DFT results

## TaVO<sub>4</sub> (No. 14)
r²SCAN+U results
first moment of the normalized tantalum partial phonon density of states: 165 cm⁻¹
first moment of the normalized vanadium partial phonon density of states: 281 cm⁻¹
first moment of the normalized oxygen partial phonon density of states: 451 cm⁻¹

## rhombohedral CsZn2(BO3)Cl2 (R32)
r²SCAN results
first moment of the normalized cesium partial phonon density of states: 52 cm⁻¹
first moment of the normalized zinc partial phonon density of states: 184 cm⁻¹
first moment of the normalized boron partial phonon density of states: 901 cm⁻¹
first moment of the normalized oxygen partial phonon density of states: 509 cm⁻¹
first moment of the normalized chlorine partial phonon density of states: 139 cm⁻¹

## Ba<sub>5</sub>Bi<sub>3</sub> (No. 193)
r²SCAN+rVV10 results
mean phonon frequency: 67 cm⁻¹
Θ<sub>D</sub> from the first moment of the phonon DOS: 128 K
largest frequency gap in the phonon band structure: 0 cm⁻¹
zero-point vibrational energy (ZPVE): 12.4 meV per atom
c<sub>v</sub> at 298 K: 0.150 J/(g K)

## PbPo (lead polonide) (No. 225)
r²SCAN+rVV10 results
first moment of the normalized lead partial phonon density of states: 51 cm⁻¹
first moment of the normalized polonium partial phonon density of states: 64 cm⁻¹